Simulation summary

## Tc2BeSi2 [I4/mmm]
anisotropic Eliashberg theory in PBEsol results
Tc (aniso. Eliashberg): 23.6 K

## PdSbAs [No. 198]
anisotropic Eliashberg theory in PBEsol results
Tc (aniso. Eliashberg): 0.0 K

## InTlCu [No. 216]
anisotropic Eliashberg theory in PBEsol results
Tc (aniso. Eliashberg): 0.2 K

## LuHg3 [Cmcm]
anisotropic Eliashberg theory in PBEsol results
Tc (aniso. Eliashberg): 0.7 K